Calculated properties

gas-phase reaction SiH3OC(CF3)(CHC(CF3)(O)) → SiH3OC(CF3)(CHCO) + CF3 | a collision-limit estimate on ωB97M-V//PBE0-D3(BJ) with Lindemann falloff (remark: not checked against measurements) | log10 of an upper bound on the rate constant in s⁻¹ (300 °C, in 100 Pa of N2): -10.7
Si(110) covered with hydrogen except at the reacting site, band of the Si-Cl stretch of Cl bonded to Si (mixed with the motion of the slab's own bonds; 2 modes per cell) at the reacting site after the step SiH2Cl2(g) → SiH2Cl* + Cl* (at two bonded surface atoms (bare Si and bare Si)), cell area 1.3 nm² | r2SCAN+rVV10 (remark: the product may have lower forms) | harmonic wavenumber of the band's lowest mode: 522 cm-1 | harmonic wavenumber of the band's highest mode: 544 cm-1 | harmonic wavenumber (as seen by a field normal to the surface): 543 cm-1 | harmonic wavenumber (as seen by a field parallel to the surface): 533 cm-1
dissociative electron ionisation of isolated GeCl3(OCH2CF3) (products: GeCl3, rearranged OCH2CF3⁺, 2 e⁻) | PBE0-D3(BJ)//ωB97X-D3(BJ) (remark: not checked against measurements) | thermochemical threshold energy at 0 K: 11.36 eV
hydroxylated monoclinic ZrO2(-111), with 4.5 bridging OH per nm², Cl atom (bonded to Zr of the surface; accepting 2 H bonds from O) of reacted HCl (split into Cl (on Zr) and H (on O)), coverage 0.75 per nm² | HSE06 ΔSCF on r2SCAN+rVV10 geometries (remark: not checked against measurements; other products may be lower) | core-level Cl 2p3/2 binding-energy shift (relative to Cl bonded to H in gaseous HCl): -4.51 eV
BuNH2 adsorbed on Si0.5Ge0.5(100)-(2×1), with one H on each dimer atom, undissociated, 0.82 molecules/nm² | r2SCAN+rVV10 (remark: one random arrangement of the alloy) | net Bader charge on the adsorbate: 0.00 e | vacuum level shift on adsorption: -0.41 eV
H3PO4 attack on SiH3-OH in water with cleavage of the Si-O bond, explicit solvation by 3 further H2O, 1 mol dm⁻³ etchant, by an associative mechanism | B3LYP-D4/C-PCM (remark: this method missed its lab check) | Gibbs energy rise at 25 °C (between the two points that set ωB97M-V's barrier): 65.6 kJ/mol
Mg substituting for Si at the (110) twin boundary in MnP-type NiSi, one solute atom per 0.68 nm² | DFT-r2SCAN (remark: not checked against measurements; the fracture surfaces are metastable) | Rice-Wang change in the work of separation per solute atom (negative if embrittling) (solute at its most stable site on either fracture surface): -0.49 eV | change in the work of separation per area (solute at its most stable site on either fracture surface): -0.12 J/m² | free-surface segregation energy from a substitutional site in bulk NiSi (negative if bound) (solute at its most stable site on either fracture surface): -0.89 eV
Al-substituted polar orthorhombic HfO2 with Al on 12.5% of cation sites and 3.12% of the O sites vacant to compensate it, σ = 0, Hf28Al4O62 SQS (one configuration), homogeneous P reversal through Pbcm, O anions traversing the metal planes | r2SCAN+rVV10 (remark: this method missed its lab check; a more distorted form of the stress-free polar phase is lower; real films switch at far lower fields) | intrinsic coercive field from the path's steepest slope (forward): 19.9 MV/cm | intrinsic coercive field from the path's steepest slope (backward): 17.6 MV/cm
amorphous InZnO_x (In/Zn = 1/1), In atom (neighbours O at 2.10, 2.16, 2.17, 2.18, 2.28 and 2.32 Å; nearest metal Zn at 3.10 Å; 3.83 Å from the defect) at interstitial H (charge +1; as a hydroxyl; nearest metals In at 2.5 Å, In at 2.6 Å, In at 2.9 Å, In at 3.2 Å and Zn at 3.2 Å) | HSE06 on r2SCAN geometries (remark: such values missed their lab check, which had only other elements; a learned potential made the glass; includes a lasting rearrangement of the glass) | quadrupole coupling C_Q of ¹¹⁵In: 57 MHz | field-gradient asymmetry η: 0.34
corundum (Al2O3), S_O, M_tot = 1 μ_B at q = +1, M_tot = 0 μ_B at q = 0 | DFT-r2SCAN (remark: one charge is never the lowest (negative U); this method missed its lab check) | transition level above valence band (+1/0): 1.10 eV | transition level below conduction band (+1/0): 6.05 eV
surface decomposition of MoOI* to MoO* + I* on the Si termination of Mo3Si(110) | rev-vdW-DF2 (remark: this method missed its lab check) | activation barrier from the adsorbed reactant: 0.59 eV
P21/c monoclinic phase of ZrO2 with Lu dopants at 6.25% of cation sites and charge-neutralizing O vacancies at 1.56% of sites, zero external stress, random alloy modelled by one Zr30Lu2O63 SQS | r2SCAN+rVV10 | density: 6.026 g/cm³ | effective polar phonon frequency: 346 cm-1
SiO2/Si0.75Ge0.25(001) stack with the Si0.75Ge0.25 coherently strained to silicon, Si atom (bonded to 3 Si at 2.27 to 2.38 Å and 1 Ge at 2.62 Å; 1.1 Å from the defect's centre; 2.5 Å into the Si0.75Ge0.25 from the interface) at a regular Si-Si bond (charge 0; 1.4 Å into the Si0.75Ge0.25 from the interface) in a stack | r2SCAN ΔSCF on HSE06 geometries (remark: atoms' shifts narrowly missed their lab check; one small model of the interface; the alloy is an ordered stand-in; atoms move off their sites; the frozen core made Si's shifts 12% too large in test molecules) | core-level Si 2p binding-energy shift (relative to the same atom without the defect): -0.90 eV
InGaZnO4 (amorphous), O atom (neighbours Zn at 1.98 Å (which has 4 O), In at 2.19 Å (6 O), In at 2.23 Å (5 O), In at 2.24 Å (6 O); 2.63 Å from the defect) at an O vacancy holding one H (charge +1; as H on metal; the missing O was bonded to 2 In and 2 Zn; nearest metals Zn at 1.9 Å, In at 2.0 Å, In at 2.4 Å, Zn at 2.5 Å and Zn at 3.8 Å) | LAK on r2SCAN geometries (remark: such values missed their lab check; a learned potential made the glass) | quadrupole coupling C_Q of ¹⁷O: -1.56 MHz | field-gradient asymmetry η: 0.64
amorphous oxide with a metal composition of In:Ga:Zn = 2:1:1, O atom (neighbours Ga at 1.89 Å (which has 5 O), Ga at 1.94 Å (5 O), In at 2.05 Å (6 O)), defect-free quenched configuration #4, spectral broadening 1 eV, measured ZnO peak used as the energy calibration standard | LAK with a full core hole on r2SCAN geometries (remark: such values missed their lab check; a learned potential made the glass) | onset of the O K-edge absorption (where the cross-section reaches 0.25 Mb): 532.15 eV | centroid of the O K-edge absorption (over 528 to 548 eV): 539.27 eV | peak energy of the O K-edge absorption (1st of 3 peaks): 533.8 eV | peak energy of the O K-edge absorption (2nd of 3 peaks): 540.2 eV | peak energy of the O K-edge absorption (3rd of 3 peaks): 545.3 eV
the gas-phase abstraction Pt(MeCp)(CH3)3 + Cl → Pt(cyclo[C(CH2)CHCHCHCH])(CH3)3 + HCl | ωB97X-D3(BJ) | C-H distance (reacting bond in the first reactant): 1.10 Å | C-H Mayer bond order (reacting bond in the first reactant): 0.95 | Hirshfeld charge on the Pt in the first reactant: 0.49 e | Hirshfeld charge on the C at the reaction site in the first reactant: -0.11 e
bare AlN(10-10), surface Al atom (bonded to 3 N, and to O of the adsorbate; level with the adsorbate-free surface's top heavy atom) beside intact adsorbed HCOOH, coverage 1.08 per nm² | r2SCAN+rVV10 (remark: at best metastable, as a reacted form is lower) | shortest bond length Al-N: 1.86 Å | longest bond length Al-N: 1.92 Å | bond length Al-O (to the adsorbate): 1.76 Å
the reaction Mo((CH3)3CN)(N(CH3)2)* → Mo((CH3)3CN)* + N(CH3)2* on Mo(321) | rev-vdW-DF2 (remark: this method missed its lab check; a ligand is bound by another atom than usual) | activation barrier from the adsorbed reactant: 0.86 eV
reaction Sc(Me-amd)* → Sc* + Me-amd* on Al/Sc-terminated Al3Sc(111), Me-amd: N,N'-dimethylacetamidinate | RPBE//rev-vdW-DF2 (remark: this method puts whole depositions too far uphill) | reaction energy (each species adsorbed separately): 1.74 eV
(101)-oriented α-cristobalite SiO2 with a single-silanol surface concentration of 4.9 × 10¹⁴ cm⁻², F atom (in ClF2; bonded to Cl; F-Cl 1.64 Å) of reacted ClF3 (split into ClF2HO (with OH from the slab, with no bond to the surface) and F (on Si)), adsorbed at an areal density of 0.61/nm² | PBEsol ΔSCF on r2SCAN+rVV10 geometries (remark: its lab check passed, but had no case like this; other products may be lower; less sure, as electrons probably drifted into a level that the hole pulls down) | core-level F 1s binding energy (from the vacuum level of the adsorbate-free surface, calibrated to one measured line): 692.22 eV
CCHCHC(C)CCHO* → CCHCHC(C)C* + HCO* on Ru(0001) | harmonic transition-state theory on optB88-vdW//rev-vdW-DF2 (remark: the same calculation in rev-vdW-DF2 missed its lab check on barriers) | log10 of the forward rate constant in s⁻¹ (200 °C): 4.4 | log10 of the forward rate constant in s⁻¹ (300 °C): 5.9 | log10 of the forward rate constant in s⁻¹ (400 °C): 6.9 | log10 of the backward rate constant in s⁻¹ (300 °C, per site at unit coverages): 7.3
aqueous cleavage of the Ge-F bond of [GeF5-F]²⁻ by water (helped by HF), dissociative mechanism, 3 additional explicit waters, etchant concentration 1 mol/L | LC-ωPBE-D3(BJ)/SMD//B3LYP-D4 (remark: this method missed its lab check; continuum solvation is poor at so high a charge) | Gibbs energy barrier at 25 °C (largest rise from the reactants or any minimum reached first): 87.4 kJ/mol | log10 of the Eyring rate per bond in s⁻¹ (25 °C, 1 mol/L of etchant): -2.5
the gas-phase dissociative electron attachment e⁻ + WO(NH2) → W(NH2) + O⁻ | CCSD(T)//ωB97X-D3(BJ) (remark: not checked against measurements; a ground state's spin is unsure) | thermochemical threshold energy at 0 K: 5.97 eV
ZnO in P63mc, hexagonal, N substituting for O at a c-type threading screw dislocation (TSD), [0001] Burgers vector, [0001] line, energetically preferred core among those found, defect–defect distance along the line 10.4 Å | HSE06 on r2SCAN geometries (remark: not checked against measurements) | most stable charge state (at the core, Fermi level at mid-gap): 2 e | most stable charge state (in the bulk, Fermi level at mid-gap): 0.00 e | transition level above the bulk valence band (+2/+1, at the core): 1.38 eV | transition level above the bulk valence band (+1/-1, at the core): 1.92 eV | transition level above the bulk valence band (+1/0, in the bulk): 0.01 eV | transition level above the bulk valence band (0/-1, in the bulk): 1.38 eV